amorphous In-Ga-Zn oxide (In:Ga:Zn = 1:1:4), O atom (bonded to 1 In, 1 Ga and 1 Zn; 3.62 Å from the defect) at interstitial H (charge +1; as a hydroxyl; nearest metals Zn at 2.3 Å, Zn at 2.4 Å, Zn at 2.5 Å, Zn at 2.6 Å and In at 2.7 Å) by LAK on r2SCAN geometries (remark: such values missed their lab check; a learned potential made the glass) -> quadrupole coupling C_Q of ¹⁷O 5.24 MHz
amorphous InGaZnO4 of low density (5.24 g/cm³), O atom (bonded to 3 Ga; 3.20 Å from the defect) at an O vacancy (charge +2; the missing O was bonded to 1 In, 1 Ga and 1 Zn; nearest metals In at 2.6 Å, Zn at 2.9 Å and Zn at 3.4 Å) by HSE06 on r2SCAN geometries (remark: such values missed their lab check; a learned potential made the glass; includes a lasting rearrangement of the glass) -> quadrupole coupling C_Q of ¹⁷O 4.31 MHz
a-InGaZnO (In:Ga:Zn = 1:1:2), O atom (bonded to 1 Ga and 3 Zn; 3.81 Å from the defect) at an O vacancy holding one H (charge +1; as H on metal; the missing O was bonded to 1 In and 2 Zn; nearest metals Zn at 1.8 Å, In at 2.0 Å, Zn at 2.8 Å, Zn at 2.9 Å and Zn at 3.0 Å) by r2SCAN (remark: such values missed their lab check; a learned potential made the glass) -> quadrupole coupling C_Q of ¹⁷O 1.17 MHz, field-gradient asymmetry η 0.82
a-InGaZnO (In:Ga:Zn = 3:1:1), O atom (bonded to 3 In and 1 Zn at 1.99 to 2.35 Å), pristine structure from quench run 2 by r2SCAN (remark: such values missed their lab check; a learned potential made the glass) -> quadrupole coupling C_Q of ¹⁷O 3.49 MHz, field-gradient asymmetry η 0.32